Task: estimate the HSE06 on r2SCAN geometries result for an In atom (bonded to 6 O at 2.10 to 2.48 Å) in In-Ga-Zn oxide (amorphous, 4:1:1 metal atomic ratio) (defect-free, quenched sample 5) (remark: such values missed their lab check, which had only other elements; a learned potential made the glass; the sign means little, as η is near 1).
Answer: ¹¹⁵In quadrupole coupling C_Q (eQV_zz/h) 187 MHz

Task: estimate the LAK on r2SCAN geometries result for an In atom (bonded to 4 O; 3.42 Å from the defect) at an O vacancy holding one H (charge +1; as H on metal; the missing O was bonded to 1 In and 2 Ga; nearest metals Ga at 1.9 Å, In at 2.3 Å, Ga at 2.8 Å, In at 3.5 Å and In at 3.6 Å) in amorphous In-Ga oxide (In:Ga = 1:1) (remark: such values missed their lab check, which had only other elements; a learned potential made the glass).
Answer: ¹¹⁵In quadrupole coupling C_Q (eQV_zz/h) 343 MHz

Q: What does r2SCAN give for an In atom (bonded to 5 O at 2.01 to 2.34 Å) in amorphous InGaO_x (In/Ga = 3/1) (defect-free, quenched sample 5) (remark: such values missed their lab check, which had only other elements; a learned potential made the glass)?
A: The ¹¹⁵In quadrupole coupling C_Q (eQV_zz/h) is -342 MHz and the η_Q is 0.70.

Q: What does LAK on r2SCAN geometries give for an In atom (bonded to 6 O; 3.08 Å from the defect) at interstitial H (charge +1; as a hydroxyl; nearest metals In at 2.6 Å, In at 2.8 Å, In at 2.9 Å, In at 2.9 Å and In at 3.1 Å) in amorphous InZnO_x (In/Zn = 5/1) (remark: such values missed their lab check, which had only other elements; a learned potential made the glass)?
A: The ¹¹⁵In quadrupole coupling C_Q (eQV_zz/h) is 198 MHz.

Task: estimate the r2SCAN result for an In atom (bonded to 5 O; to 6 O without the defect; 2.44 Å from the defect) at an O vacancy with one H 2.7 Å away (charge -1; as H on metal; the missing O was bonded to 3 In and 1 Zn; the metals nearest to the vacant site are In at 1.5 Å, In at 2.1 Å, Zn at 2.2 Å, In at 2.4 Å and In at 3.7 Å) in amorphous In-Zn oxide (In:Zn = 2:1) (remark: such values missed their lab check, which had only other elements; a learned potential made the glass; it may ionize in a larger cell; metals trap two of the electrons, and in HSE06 such forms are almost never as stable as charge +1).
Answer: ¹¹⁵In quadrupole coupling C_Q (eQV_zz/h) 224 MHz and η_Q 0.57

Q: What does HSE06 on r2SCAN geometries give for an In atom (bonded to 5 O at 2.08 to 2.20 Å) in In-Ga-Zn oxide (amorphous, 10:1:1 metal atomic ratio) (defect-free, quenched sample 5) (remark: such values missed their lab check, which had only other elements; a learned potential made the glass)?
A: The ¹¹⁵In quadrupole coupling C_Q (eQV_zz/h) is 272 MHz.

Task: estimate the LAK on r2SCAN geometries result for an In atom (bonded to 7 O; 3.92 Å from the defect) at interstitial H (charge -1; as a hydroxyl; nearest metals In at 2.4 Å, Zn at 2.4 Å, In at 2.5 Å, Ga at 2.6 Å and In at 3.1 Å) in In-Ga-Zn oxide (amorphous, 3:2:1 metal atomic ratio) (remark: such values missed their lab check, which had only other elements; a learned potential made the glass; metals trap two of the electrons, and in HSE06 such forms are almost never as stable as charge +1).
Answer: ¹¹⁵In quadrupole coupling C_Q (eQV_zz/h) 169 MHz

Task: estimate the r2SCAN result for an In atom (bonded to 5 O; 3.99 Å from the defect) at an O vacancy with one H 3.3 Å away (charge -1; as H on metal; the missing O was bonded to 3 In; the metals nearest to the vacant site are In at 1.4 Å, In at 1.9 Å, In at 2.3 Å, In at 3.1 Å and In at 3.8 Å) in glassy In2O3 (remark: such values missed their lab check, which had only other elements; a learned potential made the glass; metals trap two of the electrons, and in HSE06 such forms are almost never as stable as charge +1).
Answer: ¹¹⁵In quadrupole coupling C_Q (eQV_zz/h) 315 MHz and η_Q 0.07